Q: What does r2SCAN meta-GGA give for YbRu3B2 (P6/mmm)?
A: The magnetic polarization J is 0.13 T and the spin polarization of the density of states at the Fermi level is -39 %.

Task: estimate the r2SCAN+U result for Mg30ZnVO32 (No. 123).
Answer: magnetic polarization J 0.059 T

Task: estimate the r2SCAN meta-GGA result for Ir2CoGa (No. 123).
Answer: magnetic polarization J 0.66 T and spin polarization of the density of states at the Fermi level -61 %

Task: estimate the r2SCAN meta-GGA result for K4LiPu3O8 (No. 166).
Answer: magnetic polarization J 0.58 T and spin polarization of the density of states at the Fermi level 100 %